| crystal | symmetry | functional | a-axis lattice constant [Å] | cell length c [Å] |
|---|---|---|---|---|
| ordered Zr0.8Ti0.2N | #166 | r²SCAN | 3.203 | 39.09 |